At the r²SCAN level, Nb substituting for Sc (site 2 of 3) in SnIr₆Sc₅ (C2/m, #12) (on 1 of 10 sublattice sites) shows a density of electronic states g(E) within roughly 0.4 eV on either side of the Fermi level of 0.291 states/eV per atom.
At the GGA-PBEsol level, the (110) surface of Mn2GaGe (I4mm) (5.7 Å film) (remark: doubtful) shows a density of electronic states g(E) within roughly 0.2 eV on either side of the Fermi level of 0.723 states/eV per atom, a spin polarization near E_F of 8.94 % and a maximum local spin moment of 1.712 μB.
According to rev-vdW-DF2, In5SbTe9 (P31m) has an E_f of -0.22 eV/atom.
At the MACE-MPA-0 (machine-learned potential) level, the (110) Ti₅Te₄ surface (I4/m, #87) (film thickness 21.4 Å) shows a surface energy γ of 0.43 J/m2.
According to HSE12s, TiMo3S5Se3 (Cm) has a density of electronic states g(E) within roughly 0.4 eV on either side of the Fermi level of 0.195 states/eV per atom.
At the MS-PBEl level, a (100)-cut slab of RhHfSi (t ≈ 13 Å, outermost Hf atoms replaced with Nb) shows a work function of 3.40 eV.
At the r²SCAN level, AlSc₄YN₆ (Pm, #6) shows a cell parameter a of 4.550 Å, a lattice constant b of 4.556 Å and a c lattice constant of 7.073 Å.
At the r²SCAN+SOC level, Sc4IrCuAuIn (P2/m) shows a density of electronic states g(E) within roughly 0.4 eV on either side of the Fermi level of 0.566 states/eV per atom.
According to r²SCAN+D3(BJ), a neutral Ga-site vacancy (site 1 of 2) in ordered In₀.₇₅Ga₀.₂₅Te₀.₅Se₀.₅ (P3m1, #156) (cell size N_atoms = 48) (remark: doubtful: the moment doesn't fit the electron count, so bands are partly filled on this k-mesh) has a cell spin magnetic moment of 0.556 μB and a maximum local spin moment of 0.055 μB.
According to vdW-DF-cx, Mn substituting for Ni (site 3 of 3) in WNi7 (P-6m2) (1 in 21) has a density of electronic states g(E) within roughly 0.4 eV on either side of the Fermi level of 1.259 states/eV per atom, a spin polarization near E_F of -6.97 %, a cell spin magnetic moment of 3.387 μB and a maximum local spin moment of 2.502 μB.
According to HSE, Se substituting for Bi in BiNa₂Cs (P-3m1, #164) (on 1 of 8 sublattice sites) (remark: doubtful: it includes the strain energy of another functional's geometry) has a substitutional energy of -1.44 eV.
According to HSE06+D3, an ultrathin sheet of HgSe (Pnma, #62) (1 layer thick) has a mean nearest-neighbor separation of 2.562 Å, a thickness d from the bottommost to the topmost atom of 2.714 Å, a cell parameter a of 4.207 Å and a lattice constant b of 6.182 Å.